Computed values

RPBE//rev-vdW-DF2 gives the dissociation of adsorbed CH3OH into adsorbed CH3O and H on Mo(321) with 1.2 preadsorbed ethylbenzene molecules per nm² (1.67 nm² cell, PhEt: ethylbenzene) (remark: the clean surface's cell may differ in width) an ETS(covered) − ETS(clean), both relative to the gas phase of 0.14 eV.
rev-vdW-DF2 predicts that the reaction Ru(Me-amd)2(CO)2* → Ru(Me-amd)(CO)2* + Me-amd* on Ru(0001) precovered with 5.0 O per nm² (1.59 nm² cell, Me-amd: N,N'-dimethylacetamidinate) (remark: this method missed its lab check on clean surfaces' barriers; the clean surface was searched harder than the layer) has an ETS(covered) − ETS(clean), both relative to the gas phase of 1.05 eV.